crystal  space group  case  theory  remark  result
Ca<sub>2</sub>RhIn<sub>3</sub>  R-3m  Ti replacing Ca, 1 in 8  DFT (PBEsol)  doubtful  M<sub>tot</sub> per cell 1.138 Bohr magnetons
Mg<sub>2</sub>MoInO<sub>6</sub>  R3  Li replacing Mg (site 1 of 2), 1 in 8  DFT (PBEsol)  -  M<sub>tot</sub> per cell 2.929 Bohr magnetons; maximum spin magnetic moment on a single atom 0.469 Bohr magnetons
β-GaSe  P63/mmc  Ru substituting for Ga, 1 in 16  r²SCAN+D3(BJ)  -  M<sub>tot</sub> per cell 1 Bohr magnetons; maximum spin magnetic moment on a single atom 0.650 Bohr magnetons
TlAu<sub>3</sub>O<sub>6</sub>  C2/m  Pb replacing Au (site 2 of 2), 1 in 9  rVV10  -  M<sub>tot</sub> per cell 0.993 Bohr magnetons; maximum spin magnetic moment on a single atom 0.191 Bohr magnetons
Mg<sub>2</sub>Ni<sub>3</sub>O<sub>8</sub>  C2/m  S replacing O (next to 1 Mg and 2 Ni), 1 in 16  r²SCAN+rVV10  -  M<sub>tot</sub> per cell 2 Bohr magnetons; maximum spin magnetic moment on a single atom 0.807 Bohr magnetons
Bi2Sb2S3Te3  -  Pb substituting for Bi in a sheet, 1 in 4  DFT (PBEsol)  doubtful  M<sub>tot</sub> per cell 0.257 Bohr magnetons; maximum spin magnetic moment on a single atom 0.031 Bohr magnetons
InSiTe<sub>3</sub>  P-31m  Fe replacing In, 1 in 6  mBEEF  -  M<sub>tot</sub> per cell 5.002 Bohr magnetons; maximum spin magnetic moment on a single atom 3.676 Bohr magnetons
rhombohedral KNbO3  R3m  Ni substituting for Nb, 25% Ni  DFT (PBEsol)  doubtful: the moment doesn't fit the electron count, so bands are partly filled on this k-mesh  M<sub>tot</sub> per cell 0.622 Bohr magnetons; maximum spin magnetic moment on a single atom 0.065 Bohr magnetons